harmonic transition-state theory on RPBE//rev-vdW-DF2 predicts that the loss of one H atom from adsorbed HCOOH to the Rh(111) surface, leaving COOH* and H*, at a CO precoverage of 6.0 per nm² (A = 1.01 nm²) (remark: any barrier to entering the layer is left out) has a log10 of the reactive sticking probability at 300 °C, assuming no blocking by the layer of -9.1.
ωB97M-V//ωB97X-D3(BJ) gives the gas-phase dissociation Ta(SH)4 → Ta(SH)3 + SH (remark: not checked against measurements; a ground state's spin is unsure) a dissociation energy at 0 K of 3.66 eV.
rev-vdW-DF2 predicts that cyclo[CH2CH2CH2CHCH2CH2CHCH] adsorbed on Si-terminated PtSi(011) (axes b < a < c) has a minimum adsorbate–surface C–Pt distance of 2.29 Å, a minimum adsorbate–surface C–Si distance of 1.90 Å and a maximum C-C bond length within the adsorbate of 1.55 Å.
HSE06 on r2SCAN geometries predicts that an O atom (bonded to 3 In and 1 Ga; 3.81 Å from the defect) at interstitial H (charge +1; as a hydroxyl; nearest metals In at 2.6 Å, In at 2.6 Å, In at 2.7 Å, Ga at 2.8 Å and Ga at 2.9 Å) in amorphous In-Ga-Zn-O (In:Ga:Zn = 3:1:2) (remark: such values missed their lab check; a learned potential made the glass) has a nuclear quadrupole coupling constant C_Q of ¹⁷O of -3.54 MHz.
RPBE gives the bcc Ta(110) / fcc Rh(111) junction (listed from the bottom up, matched at 9:11 surface cells, strained by up to 0.3%, each crystal's close-packed rows turned from the last one's by 5°) (remark: the same calculation in r2SCAN missed its lab check; an idealized interface) a W_adh, Rh on Ta of 4.77 J/m^2.
RPBE on PBEsol geometries gives interstitial N at the 1/2⟨111⟩ edge dislocation in cubic molybdenum (Mo) (space group Im3̄m) (b = 1/2⟨111⟩, line direction ⟨112⟩, slip plane (110), defect spacing of 7.7 Å along the line) (remark: the same calculation in r2SCAN missed its lab check in other metals) a binding energy to the dislocation (positive = attractive) of 1.51 eV.
ωB97M-V//ωB97X-D3(BJ) gives the gas-phase dissociation Co(OMe)⁻ → Co + OCH3⁻ (remark: not checked against measurements) a dissociation energy at 0 K of 2.78 eV.
r2SCAN+rVV10 predicts that P42/nmc Hf₀.₅Zr₀.₅O₂ containing 12.5 cation% Gd, 6.25 cation% Si and compensating vacancies on 3.12% of O sites (zero external stress, random alloy modelled by one Hf₁₃Zr₁₃Gd₄Si₂O₆₂ SQS) (remark: the tetragonal cell is distorted, and is tetragonal only on average) has a volume per cation site of 33.60 Å3.
PBEsol on r2SCAN+rVV10 geometries gives a slab model of the antipolar orthorhombic Pbca Hf₀.₅Zr₀.₅O₂ (100) surface (free-standing, 4 cation layers) (pristine surface, alternating planes of hafnium and zirconium, indexed using lattice parameters 10.0, 5.2 and 5.1 Å) (remark: not checked against measurements) a surface energy σ (mean of both faces) of 1.82 J/m^2, an excess energy over the monoclinic bulk crystal (space group P21/c) of 795.4 meV per cation, a relative energy of the parent bulk polymorph, referenced to bulk monoclinic P21/c of 40.9 meV per cation and a size of the vacuum-level shift from one face to the other of 0.00 eV.
PBEsol on r2SCAN+rVV10 geometries predicts that a coherent rutile TiO₂/SnO₂ multilayer with periodic (001) stacking (alternating 3 and 3 cation planes, zero stress, space group Amm2, ideal rutile axes with a ≤ b) (remark: this method missed its lab check) has a clamped-ion permittivity ε∞,a of 5.58, a relative permittivity at optical frequencies for E ∥ b of 5.58 and an electronic (ion-clamped) permittivity along c of 6.21.
hybrid DFT (HSE06) predicts that a Ga vacancy with 2 added H near the amorphous HfO₂/amorphous InGa₃Zn₂O₈ interface (z = 3.0 Å into amorphous InGa₃Zn₂O₈, with z = 0 at interface 1) (remark: one site in one model; this method missed its lab check) has an isotropic hyperfine coupling constant A_iso of the 17O nucleus with the most spin density, charge state 0 of -47.2 MHz.
transition-state theory on rev-vdW-DF2//r2SCAN+rVV10 predicts that the reaction Ru(chd)(CO)3 → Ru(chd)(CO)2* + CO* (Ru(chd)(CO)3 = tricarbonyl(1,3-cyclohexadiene)ruthenium) at a full inhibitor layer of ethanol (bound by EtOH → C2H5O* + ½ H2; 5.7 per nm²), less one molecule per cell, on bare Ru(0001) slab (in-plane cell area 1.57 nm², pressure of the gas 10 Pa) (remark: not checked against measurements; from a constrained structure, not a true saddle; the inhibitors move aside, over an unknown barrier; the rate leaves out the wait in a deeper state, so may be far too fast; the top may be a constrained point on the way into the layer; with estimated vibrations) has a log10[k(250 °C)/s⁻¹] for the adsorbed precursor state reacting of -0.6.
HSE06-D3(BJ)//r2SCAN+rVV10 predicts that the reaction C6H4N3* + H2 → benzotriazole + H* at a full inhibitor layer of benzotriazole (bound by benzotriazole + NH2* → C6H4N3* + NH3; 3.4 per nm²) on amorphous Si₃N₄, surface groups: 4.3 NH₂/nm² + 4.3 NH/nm² (supercell area of 1.16 nm²) (remark: r2SCAN+rVV10 missed its lab check on layers' densities and losses; its edge-sharing tetrahedra may be unusually reactive; one patch of a glass that a learned potential made; the slab has a lower form) has an activation energy from the adsorbed state of 2.33 eV, a ΔETS (vs. separated reactants) of 2.19 eV, a ΔE, separated reactants → adsorbed products of 0.13 eV, a ΔE, separated reactants → separated products of 1.19 eV and a desorption energy of the gaseous by-product of 1.07 eV.
HSE06 on r2SCAN geometries predicts that an In atom (bonded to 6 O; 2.80 Å from the defect) at an O vacancy holding one H (charge -1; as H on metal; the missing O was bonded to 4 In; nearest metals In at 1.7 Å, In at 1.9 Å, In at 2.2 Å, In at 3.1 Å and In at 3.7 Å) in amorphous In-Ga-Zn-O (In:Ga:Zn = 10:1:1) (remark: such values missed their lab check, which had only other elements; a learned potential made the glass; it may ionize in a larger cell; metals trap two of the electrons, and in HSE06 such forms are almost never as stable as charge +1) has a C_Q(¹¹⁵In) of 339 MHz.
r2SCAN + Landauer transport predicts that the B20 CoSi(001) / one sheet of graphene / B20 CoSi(001) junction (layers from the bottom up, 4:15:4 surface unit cells, at most 1.5% strain, close-packed rows turned 7° then 7° layer by layer, zigzag rows for the sheet) (remark: this method missed its lab check on sharp joins of pure metals; an idealized interface; sensitive to the cell, as the crystal has few channels; its magnetic state is unsure; a lower structure may exist) has a RA of 817 fΩ m², a mean electron reflection probability of 98.2 % and an areal Landauer conductance of 0.001202 ×10¹⁵ S/m².
scalar-relativistic r2SCAN predicts that an isolated pair of neutral He and Cr atoms (lowest electronic state found, classical scattering by the repulsive part of the potential, He striking Cr at rest, by laboratory energy) (remark: not checked against measurements) has a nuclear stopping cross section per target atom at a projectile energy of 108 eV of 17.6 eV Å², a nuclear stopping cross section per target atom at a projectile energy of 323 eV of 24.5 eV Å², a nuclear stopping cross section per target atom at a projectile energy of 1077 eV of 31.4 eV Å² and a nuclear stopping cross section per target atom at a projectile energy of 3231 eV of 31.0 eV Å².
HSE06-D3(BJ)//r2SCAN+rVV10 predicts that a full inhibitor layer of butyltrihydroxysilane (bound by Si(nBu)(OH)3 + OH* → SiC4H11O3* + H2O) on amorphous Al₂O₃ film surface with an areal OH density of 7.2/nm² (1.11 nm² supercell, coverage of 3.6 molecules/nm²) (remark: r2SCAN+rVV10 missed its lab check on layers' densities and losses; one patch of a glass that a learned potential made; sensitive to the site; the slab has a lower form) has a mean ΔE_rxn per molecule of -1.20 eV and a reaction energy of putting back the most weakly held molecule of -1.30 eV.
LAK on r2SCAN geometries gives an O atom (bonded to 1 Ga and 2 Zn at 1.79 to 1.93 Å) in amorphous In-Ga-Zn-O (In:Ga:Zn = 1:3:6) (pristine, quenched model 4) (remark: such values missed their lab check; a learned potential made the glass; the sign means little, as η is near 1) a nuclear quadrupole coupling constant C_Q of ¹⁷O of -4.36 MHz.
PBEsol on r2SCAN geometries predicts that an Sn atom occupying an Ta site in amorphous Ta₃₆Si₁₄N₅₀ (averaged over sites) (remark: not checked against measurements; a learned potential made the glass; some hops don't start from their lowest state; the glass settled further at some sites; only 1 site gave a value; sites were chosen for an easy hop of the host's atom) has a solute–vacancy binding energy for an adjacent Ta vacancy (positive = attraction) of 1.02 eV.
DFT (r2SCAN) gives the polar Pca2₁ phase of ZrO₂ with 3.12 cat.% Mg and compensating vacancies on 1.56% of O sites ((001) thin film, in-plane biaxial strain -2%, one Zr₃₁MgO₆₃ quasirandom supercell, homogeneous ferroelectric switching along the Pbcm path in which O²⁻ penetrates the cation planes) (remark: not checked against measurements) a polarisation switching barrier of 125.1 meV per formula unit, an energy of the polarization-reversed state with respect to the starting state, for a fixed dopant arrangement of 0.0 meV per formula unit and a Ps along c (ΔP/2) of 64.7 μC/cm2.
LAK on r2SCAN geometries predicts that an O atom (bonded to 1 In and 3 Zn at 1.91 to 2.13 Å) in amorphous In-Ga-Zn oxide (In:Ga:Zn = 4:2:3) (defect-free, quenched sample 1) (remark: such values missed their lab check; a learned potential made the glass) has a nuclear quadrupole coupling constant C_Q of ¹⁷O of -2.38 MHz.
DFT (r2SCAN) predicts that AlN:Mg,Ti (16.7 and 16.7 cat%, respectively), layered hexagonal structure with the layers fixed flat (zero external stress, random alloy modelled by one Al₃₂Mg₈Ti₈N₄₈ SQS) (remark: not checked against measurements) has an a-axis lattice constant of 3.370 Å and a unit-cell dimension along the c axis of 4.191 Å.
DFT (r2SCAN) predicts that an O atom (bonded to 4 Zn; 3.23 Å from the defect) at an O vacancy (charge +2; the missing O was bonded to 1 Ga and 3 Zn; nearest metals Zn at 2.3 Å, Zn at 2.4 Å, Ga at 2.7 Å, Zn at 2.7 Å and Zn at 3.2 Å) in gallium zinc oxide (amorphous, 1 Ga per 5 Zn) (remark: such values missed their lab check; a learned potential made the glass) has a nuclear quadrupole coupling constant C_Q of ¹⁷O of 2.27 MHz and an asymmetry parameter η of the electric field gradient tensor of 0.58.
r2SCAN+rVV10 gives a single Cu adatom on Ir(111) with a quarter monolayer of S (remark: this method missed its lab check on metal adatoms; the added element's arrangement is assumed) an Eb of the adatom relative to the free atom (negative = bound) of -3.320 eV.
rev-vdW-DF2//PBE0-D3(BJ) predicts that the gas-phase reaction RhCl(PF3)2 → RhCl(PF3) + PF3 (remark: not checked against measurements; spin-orbit coupling is treated only roughly; a ground state's spin is unsure) has an enthalpy of reaction at 298 K of 237.8 kJ/mol.
HSE06 on r2SCAN geometries gives an O atom (neighbours Ga at 1.87 Å (which has 4 O), Ga at 1.87 Å (4 O), Ga at 1.88 Å (3 O); 2.98 Å from the defect) at an O vacancy (charge +1; the missing O was bonded to 3 Ga; nearest metals Ga at 1.9 Å, Ga at 2.2 Å, Ga at 2.3 Å, Ga at 3.3 Å and Ga at 3.4 Å) in amorphous Ga2O3 (remark: a learned potential made the glass; this form is never the stable one in HSE06) a spin-up minus spin-down s-electron count in the atomic PAW sphere of 0.009 electrons and a np↑ − np↓ within the atomic PAW sphere of 0.053 electrons.
DFT (r2SCAN) predicts that Zn substituting for Ni at the Σ5 (310)[001] symmetric tilt grain boundary in CsCl-type NiAl (3.86 solute atoms per nm²) (remark: the solute changed the boundary's structure) has a closest Zn-Ni approach of 2.35 Å, a closest Zn-Al approach of 2.68 Å, a minimum Zn-Zn distance of 2.86 Å and a Δδn (normal expansion, relative to clean GB) of 0.15 Å.
r2SCAN on HSE06 geometries predicts that the complex formed by oxygen in an interstitial position and nitrogen at a substitutional site in silicon (Si) (charge 0, spin 1/2, about C1 symmetry, nucleus: N with 3 Si at 1.79 to 1.85 Å, part of the defect, 3.21 Å from the atom with the most spin) (remark: in a test radical the isotropic part was over 25% off the all-electron value) has an isotropic hyperfine parameter A_iso of ¹⁴N of 25.0 MHz and a dipolar hyperfine coupling T of ¹⁴N (A∥ = A_iso + 2T) of 1.72 MHz.
r2SCAN+rVV10 predicts that the reaction AsH2C(CH3)3(g) → AsHC(CH3)3* + H* (dissociative adsorption; AsHC(CH3)3 goes to the Al atom and H to the As atom) at two bonded surface atoms (bare Al and bare As) on clean AlAs(110) (1.36 nm² cell) (remark: not checked against measurements) has a pre-reaction adsorption energy, negative when bound of -1.17 eV and a reaction energy ΔE, separated reactants → product of -0.81 eV.
RPBE predicts that manganese substituting for titanium in orthorhombic titanium disilicide (TiSi₂) (space group Fddd) (cell axes in order of increasing length a, b, c) (remark: it's magnetic in only some functionals) has a local magnetic moment of the Mn defect atom, positive when parallel to the cell's total moment of 0.00 μB.
harmonic transition-state theory on optB88-vdW//rev-vdW-DF2 gives the dissociation of adsorbed BC into adsorbed B and C on the Si-terminated (111) surface of NiSi₂ (remark: the same calculation in rev-vdW-DF2 missed its lab check on barriers) a lg(k_fwd/s⁻¹) at 200 °C of -10.0, a lg(k_fwd/s⁻¹) at 300 °C of -6.0 and a lg(k_fwd/s⁻¹) at 400 °C of -3.1.
DFT (LDA) predicts that Si-substituted Pca2₁ HfO₂, 6.25% of cation sites ((001) layer strained biaxially by -3%, random alloy modelled by a single Hf₃₀Si₂O₆₄ SQS, no domain walls, long axis as 1 and polarization direction as 3, fluorite taken as the nonpolar reference) (remark: not checked against measurements; functionals disagree widely) has a d33,f along the film normal of -0.55 pm/V.